Calculated properties

hybrid DFT (HSE06) run on Co8Au (0 0 1) surface (I4/mmm, No. 139), 5.3 Å thin film finished: calculated band gap = 0.00 eV
DFT (r2SCAN) run on Sr6CuAg5Zn6 (P-62m, No. 189) finished: calculated band gap = 0.00 eV
HSEsol run on MoPtPd, (110)-oriented slab, roughly 11 angstroms thick, using the ordered phase's crystallographic axes finished: calculated band gap = 0.00 eV
HISS run on Mg2Zn3SSe4 (R3m, No. 160) finished: calculated band gap = 3.14 eV
DFT (PBEsol) run on Sr2GeAsSb (P-1, No. 2) (remark: doubtful: it relaxed to a cell whose proportions differ from the given one's by over 8%) finished: calculated band gap = 0.00 eV
HISS run on MnNi3Ga, (110) film, about 8 Å thick (on the ordered crystal's own axes) finished: calculated band gap = 0.00 eV
vdW-DF-cx run on VW2Cr3 (P4/mmm, No. 123) finished: calculated band gap = 0.00 eV
HSEsol run on Hf3CoGe2 (Pnma), (100) surface, 15.8 Å film finished: calculated band gap = 0.00 eV
DFT (PBEsol) run on V2TaNbO8 (0 0 1) surface (Immm, No. 71), 10.0 Å thin film finished: calculated band gap = 0.00 eV
hybrid DFT (HSE06) run on SrCa5O6 (C2/m, No. 12) finished: calculated band gap = 5.19 eV
hybrid DFT (HSE06) run on Fe2Si (P-62m), (10-10) surface, 16.7 Å film finished: calculated band gap = 0.00 eV
hybrid DFT (HSE06) run on Co2PtNi2, (110) film, about 7 Å thick (on the ordered crystal's own axes), with Mn for the outermost Pt finished: calculated band gap = 0.00 eV
r²SCAN+rVV10 run on RbAlPH (P6_3mc, No. 186) finished: calculated band gap = 2.48 eV
DFT-LDA run on MgCo4Sn6 (0 0 1) surface (I-42m, No. 121), 9.3 Å thin film finished: calculated band gap = 0.00 eV
hybrid DFT (HSE06) run on TlCdInBr6 (11-20) surface (P312, No. 149), 3.5 Å thin film finished: calculated band gap = 4.55 eV
r²SCAN+rVV10 run on manganese(II) carbonate (0 1 0) surface (P2/c, No. 13), 14.3 Å thin film (remark: not the ground state) finished: calculated band gap = 2.62 eV
HSE12 run on LaCoNiP2 (1 0 0) surface (I-4m2, No. 119), 5.7 Å thin film finished: calculated band gap = 0.00 eV
PBEsol+SOC run on plutonium dodecaboride (0 0 1) surface (Fm-3m, No. 225), 7.4 Å thin film finished: calculated band gap = 0.00 eV
hybrid DFT (HSE06) run on Zr3Ir2AuAl3 (P-62m), (10-10) surface, 18.9 Å film finished: calculated band gap = 0.00 eV
DFT (PBEsol) run on Ta3V2C5, (100)-oriented slab, t_film ≈ 9 Å, surface ∥ parent {211}_cubic finished: calculated band gap = 0.00 eV
DFT (PBEsol) run on Y2HfC3 (C2/m, No. 12) finished: calculated band gap = 0.00 eV
HSE12 run on Sc3Pt2Ga3 (10-10) surface (P-62m, No. 189), 12.2 Å thin film finished: calculated band gap = 0.00 eV
hybrid DFT (HSE06) run on LaZn2GaGe (0 1 0) surface (Imm2, No. 44), 6.4 Å thin film finished: calculated band gap = 0.00 eV
hybrid DFT (HSE06) run on Nb4Mo, (110)-oriented slab, ~10 Å thick ({310} of the parent cubic lattice), outermost Nb replaced by Ni finished: calculated band gap = 0.00 eV
WC run on Au2AgZn (P4/mmm, No. 123) finished: calculated band gap = 0.00 eV
DFT (r2SCAN) run on BaNiSi (1 0 0) surface (P4/nmm, No. 129), 8.0 Å thin film finished: calculated band gap = 0.00 eV
HSEsol run on TaOsSb (1 1 0) surface (F-43m, No. 216), 6.5 Å thin film finished: calculated band gap = 0.00 eV
hybrid DFT (HSE06) run on AmCl3 (P63/m), (0001) surface, 4.1 Å film (remark: doubtful) finished: calculated band gap = 2.66 eV
hybrid DFT (HSE06) run on HfAg, (001)-oriented slab, slab thickness of about 13 Å finished: calculated band gap = 0.00 eV
DFT (r2SCAN) run on SrScAgTe3 (Cmcm, No. 63) finished: calculated band gap = 0.72 eV
HSE12s run on K2Ag2GeS4 (0 0 1) surface (Fddd, No. 70), 20.7 Å thin film finished: calculated band gap = 3.10 eV
HSE06+D3 run on PbZnSeTe (P3m1, No. 156), two-dimensional crystal, number of layers: 2 finished: calculated band gap = 1.25 eV